dried a-SiO₂ with strained, exposed Si atoms and 1.4 free OH groups per nm², C atom (in C5HF6O2; bonded to H and 2 C) of reacted hexafluoroacetylacetone (enol) (split into C5HF6O2 (on Si) and H (on O)), adsorbed at a surface density of 0.69 × 10¹⁴ per cm² by r²SCAN ΔSCF on r²SCAN+rVV10 geometries (remark: its lab check passed, but had no case like this; one small patch, and a learned potential made the glass; the surface is metastable, as it has a lower form; other products may be lower) -> C 1s BE (vs. E_vac of the adsorbate-free surface, one-point calibration to experiment) 291.22 eV
bare Ru(0001), C atom (in CH3; bonded to 3 H, and to 3 Ru of the surface; one of 2 alike) of reacted InMe3 (split into CH3In (on Ru) and 2 × CH3 (on Ru)), coverage 0.99 per nm² by RPBE ΔSCF on r²SCAN+rVV10 geometries (remark: its lab check passed, but had no case like this; other products may be lower) -> C 1s binding energy (referenced to the Fermi level, calibrated to one measured line) 284.23 eV
clean Si(100)-p(2×2) with buckled dimers, C atom (bonded to 3 H and N; one of 8 alike) of intact adsorbed Zr(NMe2)4, adsorbed at a surface density of 0.85 × 10¹⁴ per cm² by r²SCAN ΔSCF on r²SCAN+rVV10 geometries (remark: its lab check passed, but had no case like this) -> C 1s BE (vs. E_vac of the adsorbate-free surface, one-point calibration to experiment) 290.97 eV
gaseous tris(acetylacetonato)iridium (Ir(acac)3), C atom (bonded to H and 2 C; one of 3 alike), free molecule by PBEsol ΔSCF on r²SCAN+rVV10 geometries (remark: its lab check passed, but lacked some of these elements) -> C 1s BE (vs. E_vac, one-point calibration to experiment) 289.29 eV, C 1s binding energy shift relative to C bonded to 4 H in gas-phase CH₄ -1.55 eV
bare Mo(110), C atom (bonded to 3 H and Al; one of 2 alike) of intact adsorbed AlMe2Cl, coverage 0.89 per nm² by PBEsol ΔSCF on r²SCAN+rVV10 geometries (remark: its lab check passed, but had no case like this; at best metastable, as a reacted form is lower) -> C 1s binding energy (referenced to the Fermi level, calibrated to one measured line) 283.55 eV
pristine AlN(101̄0), C atom (bonded to 3 H and In, and to Al of the surface; one of 2 alike) of intact adsorbed InMe3, adsorbed at a surface density of 1.08 × 10¹⁴ per cm² by HSE06 ΔSCF on r²SCAN+rVV10 geometries (remark: its lab check passed, but had no case like this; partly dissociated, with a bond stretched by over 18%; at best metastable, as a reacted form is lower) -> C 1s BE (vs. E_vac of the adsorbate-free surface, one-point calibration to experiment) 288.64 eV
hydroxylated bixbyite Y₂O₃(111) surface with 3.1 bridging OH groups per nm², C atom (in C6H6N; bonded to N and 2 C, and to Y of the surface) of the adsorbed product of the step OH* + aniline → NHPh* + H2O, adsorbed at a surface density of 0.52 × 10¹⁴ per cm² by PBEsol ΔSCF on r²SCAN+rVV10 geometries (remark: its lab check passed, but had no case like this; the product may have lower forms) -> C 1s BE (vs. E_vac of the adsorbate-free surface, one-point calibration to experiment) 289.90 eV
bare Co(0001), C atom (bonded to 3 H and O) of intact adsorbed MeOH, coverage 1.19 per nm² by r²SCAN ΔSCF on r²SCAN+rVV10 geometries -> C 1s binding energy (referenced to the Fermi level, calibrated to one measured line) 286.34 eV
Ir(111)-(2×2) with 0.25 ML of O in fcc sites, C atom (in C5H4N; bonded to H and 2 C; one of 3 alike) of reacted pyridine (split into C5H4N (on Ir and O) and H (on Ir)), adsorbed at a surface density of 0.98 × 10¹⁴ per cm² by r²SCAN ΔSCF on r²SCAN+rVV10 geometries (remark: its lab check passed, but had no case like this; other products may be lower) -> C 1s binding energy (referenced to the Fermi level, calibrated to one measured line) 283.89 eV
clean (111) surface of rhodium, C atom (bonded to O and Co; one of 2 alike) of intact adsorbed dicobalt hexacarbonyl tert-butylacetylene, adsorbed at a surface density of 1.01 × 10¹⁴ per cm² by RPBE ΔSCF on r²SCAN+rVV10 geometries (remark: its lab check passed, but had no case like this; at best metastable, as a reacted form is lower) -> C 1s binding energy (referenced to the Fermi level, calibrated to one measured line) 286.08 eV
bare alpha-Al₂O₃ (0001), C atom (in C3H9OSi; bonded to 3 H and Si; one of 2 alike) of reacted SiMe3(OMe) (split into C3H9OSi (on Al and O) and CH3 (on Al)), adsorbed at a surface density of 0.73 × 10¹⁴ per cm² by r²SCAN ΔSCF on r²SCAN+rVV10 geometries (remark: its lab check passed, but had no case like this; other products may be lower) -> C 1s BE (vs. E_vac of the adsorbate-free surface, one-point calibration to experiment) 289.41 eV
gaseous tris(tert-butoxo)bismuth (Bi(OtBu)3), C atom (bonded to O and 3 C; one of 3 alike), free molecule by r²SCAN ΔSCF on r²SCAN+rVV10 geometries (remark: its lab check passed, but lacked some of these elements) -> C 1s BE (vs. E_vac, one-point calibration to experiment) 291.64 eV, C 1s binding energy shift relative to C bonded to 4 H in gas-phase CH₄ 0.80 eV, initial-state contribution to the C 1s core-level shift relative to C bonded to 4 H in gas-phase CH₄ 2.13 eV, final-state effect on the C 1s core-electron binding energy shift from C bonded to 4 H in gaseous CH₄ -1.33 eV